First-principles data

solid Al2(C17H32N3)2(OMe)2(Me)2 (C17H32N3 has SMILES CCN(CC)C(=NC1CCCCC1)[N-]C1CCCCC1), C2/c molecular crystal with 2 formula units in the primitive unit cell | r2SCAN-D4//rev-vdW-DF2 (remark: the same calculation in rev-vdW-DF2 missed its lab check on differences between like compounds; melting and decomposition are ignored; this method overstates metal-organics' vapor pressures, on average over tenfold) | log10(p_vap/Pa) at 25 °C -8.7 | log10(p_vap/Pa) at 200 °C 2.0 | log10(p_vap/Pa) at 250 °C 3.8 | log10(p_vap/Pa) at 300 °C 5.2 | sublimation temperature T_sub at a vapour pressure of 1 mmHg 475 K
solid Ga(C5H7O3)3 (C5H7O3 has SMILES COC(=O)C=C(C)[O-]), molecular crystal, space group P-1, 2 formula units per primitive cell, hypothetical packing copied from the Al analogue | r2SCAN-D4//rev-vdW-DF2 (remark: the same calculation in rev-vdW-DF2 missed its lab check on differences between like compounds; melting and decomposition are ignored; this method overstates metal-organics' vapor pressures, on average over tenfold; a very soft mode may overstate the entropy and pressure) | log10(p_vap/Pa) at 25 °C -2.6 | log10(p_vap/Pa) at 75 °C 0.7 | log10(p_vap/Pa) at 125 °C 3.1 | log10(p_vap/Pa) at 175 °C 5.0 | sublimation temperature T_sub at a vapour pressure of 1 mmHg 376 K
solid Fe(C5H7O3)3 (C5H7O3 has SMILES COC(=O)C=C(C)[O-]), molecular solid, P-1, 2 f.u. per primitive cell, assumed isostructural with the aluminum analogue | rev-vdW-DF2 (remark: this method missed its lab check on differences between like compounds; melting and decomposition are ignored; this method overstates metal-organics' vapor pressures, on average over tenfold; this functional's sublimation energies depend on the pseudopotentials) | log10(p_vap/Pa) at 25 °C -4.5 | log10(p_vap/Pa) at 100 °C 0.3 | log10(p_vap/Pa) at 150 °C 2.5 | log10(p_vap/Pa) at 200 °C 4.3 | sublimation temperature T_sub at a vapour pressure of 1 mmHg 414 K
solid Zn(C8H14NO)2 (C8H14NO has SMILES CCCN=C(C)C=C(C)[O-]), molecular crystal, space group C2, 2 formula units per primitive cell | rev-vdW-DF2 (remark: this method missed its lab check on differences between like compounds; melting and decomposition are ignored; this method overstates metal-organics' vapor pressures, on average over tenfold; this functional's sublimation energies depend on the pseudopotentials) | log10(p_vap/Pa) at 25 °C -5.9 | log10(p_vap/Pa) at 125 °C 0.3 | log10(p_vap/Pa) at 175 °C 2.3 | log10(p_vap/Pa) at 225 °C 4.0 | sublimation temperature T_sub at a vapour pressure of 1 mmHg 442 K